formula, symmetry, system, functional, result
FeB-type TiSi, Pnma, "(001) surface, 9.9 Å film", LDA, density of states N(E) averaged over approximately EF ± 0.2 eV 0.812 states/eV per atom
cadmium zirconate (CdZrO3), No. 155, -, PBE, elastic tensor component C33 185.5 GPa; elastic tensor component C44 34.54 GPa; ν_VRH 0.369; longitudinal sound velocity vl (polycrystalline) 5.499 km s⁻¹; transverse elastic wave velocity in the polycrystal 2.502 km s⁻¹; ΘD (elastic) 350.6 K